First-principles data

At the HSE06 level, Os on C's site in C (Fd-3m) (charge -1, spin 1/2, about C3v symmetry, nucleus: C with 4 C at 1.51 to 1.55 Å, 3.82 Å from the atom with the most spin, mean of 3 alike) shows an isotropic HFCC for ¹³C of 42.1 MHz, a ¹³C anisotropic hyperfine parameter b (A∥ = a + 2b) of 2.09 MHz, a spin density integrated over the atom's Voronoi cell of 0.023 electrons, a s-orbital spin population in the atom's PAW sphere of 0.005 electrons and a PAW-sphere p spin population of the atom of 0.010 electrons. According to DD-PBE0 on HSE06 geometries, a Ca dopant on a Si site in 4H-carborundum (P6_3mc, no. 186) (4H polytype, charge -1, spin 1/2, on the quasi-cubic site of Si, about Cs symmetry, nucleus: C with 3 Si at 1.84 to 1.86 Å and 1 Ca at 2.23 Å, with the most spin) has an isotropic HFCC for ¹³C of 57.3 MHz, a ¹³C anisotropic hyperfine parameter b (A∥ = a + 2b) of 54.0 MHz and a spin density integrated over the atom's Voronoi cell of 0.565 electrons. At the HSE06 level, C on Ge's site next to a vacancy of Ge in diamond-cubic Ge (Fd-3m) (at the measured lattice, charge -1, spin 1/2, about Cs symmetry, nucleus: C with 3 Ge at 1.99 to 2.00 Å, part of the defect and with the most spin) (remark: sensitive to the k-mesh) shows an isotropic HFCC for ¹³C of 98.3 MHz, a ¹³C anisotropic hyperfine parameter b (A∥ = a + 2b) of 53.4 MHz, a spin density integrated over the atom's Voronoi cell of 0.623 electrons, a s-orbital spin population in the atom's PAW sphere of 0.024 electrons and a PAW-sphere p spin population of the atom of 0.308 electrons. At the HSE06 level, a pair made of a N monovacancy and a C dopant on a N site in h-boron nitride (at the measured lattice, charge +1, spin 1/2, about Cs symmetry, nucleus: C with 3 B at 1.51 to 1.54 Å, part of the defect and with the most spin) shows an isotropic HFCC for ¹³C of 33.1 MHz, a ¹³C anisotropic hyperfine parameter b (A∥ = a + 2b) of 53.6 MHz, a spin density integrated over the atom's Voronoi cell of 0.597 electrons, a s-orbital spin population in the atom's PAW sphere of 0.015 electrons and a PAW-sphere p spin population of the atom of 0.298 electrons. At the r²SCAN on HSE06 geometries level, C on Al's site next to C on Al's site in alpha-Al2O3 (R-3c) (charge +3, spin 1/2, about C1 symmetry, nucleus: C with 3 O at 1.27 to 1.31 Å, part of the defect, 4.17 Å from the atom with the most spin) (remark: in a test radical the isotropic part was over 25% off the all-electron value) shows an isotropic HFCC for ¹³C of -0.08 MHz and a ¹³C anisotropic hyperfine parameter b (A∥ = a + 2b) of 0.21 MHz.